Crystal; Space group; System; Method; Remark; Result
monoclinic LaScTl2Se4; P2/m, #10; point defect Hf_Sc, 1 in 4; r2SCAN+SOC; doubtful: it includes the strain energy of another functional's geometry; substitution energy 1.7 eV
cubic NpAl3; Pm-3m, #221; point defect V_Al^0, 32-atom cell, Al-rich; rVV10; -; formation energy 2.3 eV
tetragonal CdSn4Te5; I4/mmm, #139; (110)-oriented surface, 9.4 Å film; HSE06; -; electron affinity 4.0 eV
tetragonal nickel germanate; I41/amd, #141; point defect Pt_Ni, 1 in 8; r2SCAN; -; "net spin moment of the cell 14 μB; largest spin moment on one atom 1.668 μB"
tetragonal KFeFCl2; P4/mmm, #123; -; r2SCAN; -; largest spin moment on one atom 3.436 μB
orthorhombic Cd6S5Se; C222, #21; point defect I_S (site 2 of 3), 1 in 10; vdW-DF3-opt2; -; "calculated widest gap near the Fermi level 0.710 eV; calculated gap between filled and empty levels 0.000 eV"
hexagonal LaPtSb; P63mc, #186; point defect V_Sb^0, 24-atom cell; r2SCAN; -; density of states within about 0.4 eV of the Fermi level 0.333 states/eV per atom
orthorhombic MgHf2O5; Cmcm, #63; -; optB88-vdW; doubtful; hole mass (harmonic mean over directions) 1.043 m_e
triclinic Cu4AlGa3Se2Te6; P1, #1; -; MACE-MPA-0 (machine-learned potential); -; volume 27 Å³/atom
hexagonal zirconium ditelluride; P63mc, #186; -; rev-vdW-DF2; -; volume 30 Å³/atom
D019 MoCo3; -; point defect Nb_Mo, 1 in 6; PBEsol; -; substitution energy -0.5 eV
monoclinic Mg3HfIn4; C2/m, #12; point defect Zn_In, 1 in 16; PBEsol; -; density of states within about 0.4 eV of the Fermi level 0.459 states/eV per atom